Calculated properties

r²SCAN predicts that a neutral vanadium-site vacancy (site 1 of 8) in V₂IrCoSi₂ (vanadium iridium cobalt silicide) [#6] (supercell of 48 atoms) has an average outward movement of the atoms coordinating the defect site of 0.014 Å and a largest displacement magnitude among host-lattice atoms of 0.091 Å.
r²SCAN predicts that a neutral Ga vacancy (9-fold site) in SrPt6Ga4 [P-6m2] (33-atom cell) has an average outward movement of the atoms coordinating the defect site of -0.126 Å and a largest displacement magnitude among host-lattice atoms of 0.190 Å.
r²SCAN predicts that a neutral In-on-Pd antisite in ordered ZrPdAgIn₀.₅Al₀.₅ [#115] (supercell of 32 atoms) (remark: doubtful: the result may have an error that comes from the set-up or the analysis) has an average outward movement of the atoms coordinating the defect site of 0.042 Å.
r²SCAN gives a neutral Rh-site vacancy in Mg₄Rh₂PtAu intermetallic [#166] (supercell of 32 atoms) an average outward movement of the atoms coordinating the defect site of -0.023 Å and a largest displacement magnitude among host-lattice atoms of 0.047 Å.
HSE gives a neutral Hg-on-Rb antisite in Rb2PdHg2Cl8 [C2/m] (26-atom cell) an average outward movement of the atoms coordinating the defect site of -0.035 Å and a largest displacement magnitude among host-lattice atoms of 0.162 Å.
r²SCAN predicts that a neutral Ga-site vacancy (next to 6 Ga and 6 Ti) in TiNbGaC (titanium niobium gallium carbide) [#187] (supercell of 32 atoms) has an average outward movement of the atoms coordinating the defect site of -0.001 Å and a largest displacement magnitude among host-lattice atoms of 0.096 Å.
r²SCAN gives a neutral Al vacancy (next to 2 As and 2 P) in Ga2Al2P3As [Pm] (32-atom cell) an average outward movement of the atoms coordinating the defect site of -0.142 Å and a largest displacement magnitude among host-lattice atoms of 0.252 Å.
r²SCAN predicts that a neutral Zn vacancy in CdZnIn4O8 [R3m] (56-atom cell) has an average outward movement of the atoms coordinating the defect site of 0.358 Å and a largest displacement magnitude among host-lattice atoms of 0.397 Å.
r²SCAN+rVV10 gives a neutral Te-site vacancy (site 3 of 9) in InSb₅Te₉ [#156] (supercell of 45 atoms) an average outward movement of the atoms coordinating the defect site of -0.167 Å and a largest displacement magnitude among host-lattice atoms of 0.433 Å.
r²SCAN predicts that a neutral Te-site vacancy in Ni₂InTe (nickel indium telluride) [#57] (supercell of 32 atoms) has an average outward movement of the atoms coordinating the defect site of 0.112 Å and a largest displacement magnitude among host-lattice atoms of 0.215 Å.
r²SCAN predicts that a neutral Zn-on-Ba antisite in double perovskite barium zinc tungstate (supercell of 30 atoms) has an average outward movement of the atoms coordinating the defect site of -0.012 Å and a largest displacement magnitude among host-lattice atoms of 0.654 Å.
r²SCAN gives a neutral Br-site vacancy (3-fold site) in KAuBr₆ (potassium gold bromide) [#2] (supercell of 32 atoms) an average outward movement of the atoms coordinating the defect site of 0.016 Å and a largest displacement magnitude among host-lattice atoms of 0.361 Å.
r²SCAN gives a neutral O-site vacancy in MgMnTeO₆ [#149] (supercell of 27 atoms) (remark: not the ground state) an average outward movement of the atoms coordinating the defect site of 0.060 Å and a largest displacement magnitude among host-lattice atoms of 0.258 Å.
r²SCAN predicts that a neutral Ru-on-Co antisite in MnRuCoGa [F-43m] (32-atom cell) (remark: doubtful) has an average outward movement of the atoms coordinating the defect site of 0.045 Å and a largest displacement magnitude among host-lattice atoms of 0.049 Å.
GGA-PBEsol predicts that a neutral Pt-site vacancy (next to 3 Al and 6 U) in UPtAl intermetallic [#189] (supercell of 27 atoms) has an average outward movement of the atoms coordinating the defect site of -0.261 Å and a largest displacement magnitude among host-lattice atoms of 0.521 Å.
r²SCAN predicts that a neutral Al-site vacancy (site 4 of 5) in Mo₂NiAl₉ intermetallic [#1] (supercell of 36 atoms) has an average outward movement of the atoms coordinating the defect site of -0.051 Å and a largest displacement magnitude among host-lattice atoms of 0.167 Å.
r²SCAN+D3(BJ) gives a neutral Se vacancy (site 2 of 4) in TaNb2WSe8 [Imm2] (24-atom cell) an average outward movement of the atoms coordinating the defect site of 0.201 Å and a largest displacement magnitude among host-lattice atoms of 0.419 Å.
r²SCAN predicts that a neutral Mg-site vacancy in ordered Mg₀.₂Zn₀.₈ [#12] (supercell of 30 atoms) has an average outward movement of the atoms coordinating the defect site of -0.101 Å and a largest displacement magnitude among host-lattice atoms of 0.115 Å.
r²SCAN gives a neutral Sn-site vacancy in Pt₆PdSn intermetallic [#123] (supercell of 32 atoms) an average outward movement of the atoms coordinating the defect site of -0.072 Å and a largest displacement magnitude among host-lattice atoms of 0.115 Å.
r²SCAN predicts that a neutral Rh-on-Ga antisite in RhPdGa intermetallic [#107] (supercell of 27 atoms) (remark: doubtful: the result may have an error that comes from the set-up or the analysis) has an average outward movement of the atoms coordinating the defect site of 0.003 Å.
r²SCAN gives a neutral Y-on-Ca antisite in CaYSc₂Se₄ (calcium yttrium scandium selenide) [#10] (supercell of 32 atoms) an average outward movement of the atoms coordinating the defect site of -0.008 Å and a largest displacement magnitude among host-lattice atoms of 0.054 Å.
r²SCAN predicts that a neutral Fe-site vacancy in FePd₆Al intermetallic [#123] (supercell of 32 atoms) has an average outward movement of the atoms coordinating the defect site of 0.013 Å and a largest displacement magnitude among host-lattice atoms of 0.024 Å.
r²SCAN gives a neutral H-site vacancy in Hf₂PdH₂ (hafnium palladium hydride) [#139] (supercell of 25 atoms) an average outward movement of the atoms coordinating the defect site of -0.024 Å and a largest displacement magnitude among host-lattice atoms of 0.065 Å.
r²SCAN gives a neutral Mg-on-Ba antisite in BaMg2Ag4Zn [R-3m] (32-atom cell) an average outward movement of the atoms coordinating the defect site of -0.043 Å and a largest displacement magnitude among host-lattice atoms of 0.122 Å.
r²SCAN predicts that a neutral Zr-site vacancy (4-fold site) in LaZr₂NbO₈ (lanthanum zirconium niobium oxide) [#5] (supercell of 24 atoms) has an average outward movement of the atoms coordinating the defect site of 0.559 Å and a largest displacement magnitude among host-lattice atoms of 1.206 Å.
r²SCAN predicts that a neutral Se-site vacancy in Ba₄BiSe₂ (barium bismuth selenide) [#141] (supercell of 28 atoms) has an average outward movement of the atoms coordinating the defect site of 0.012 Å and a largest displacement magnitude among host-lattice atoms of 0.050 Å.
r²SCAN gives a neutral N-site vacancy (site 2 of 7) in Ga₆AlN₇ (gallium aluminum nitride) [#8] (supercell of 28 atoms) an average outward movement of the atoms coordinating the defect site of -0.057 Å and a largest displacement magnitude among host-lattice atoms of 0.086 Å.
r²SCAN+D3(BJ) gives a neutral S-site vacancy in ZrSHCl [#160] (supercell of 28 atoms) an average outward movement of the atoms coordinating the defect site of -0.067 Å and a largest displacement magnitude among host-lattice atoms of 0.192 Å.
GGA-PBEsol gives a neutral Ni-site vacancy (site 2 of 2) in CoPtNi₆ intermetallic [#187] (supercell of 24 atoms) an average outward movement of the atoms coordinating the defect site of -0.023 Å and a largest displacement magnitude among host-lattice atoms of 0.076 Å.
r²SCAN predicts that a neutral Sn vacancy in Sr6Sn2O [P21/c] (36-atom cell) has an average outward movement of the atoms coordinating the defect site of 0.041 Å and a largest displacement magnitude among host-lattice atoms of 0.284 Å.
r²SCAN gives a neutral Y-site vacancy (site 2 of 2) in ordered YTe₀.₅Se₀.₅ [#160] (supercell of 28 atoms) an average outward movement of the atoms coordinating the defect site of 0.005 Å and a largest displacement magnitude among host-lattice atoms of 0.063 Å.
r²SCAN predicts that a neutral Ta vacancy (next to 8 Ta) in Ti2Ta5 [I4/mmm] (35-atom cell) has an average outward movement of the atoms coordinating the defect site of -0.141 Å and a largest displacement magnitude among host-lattice atoms of 0.239 Å.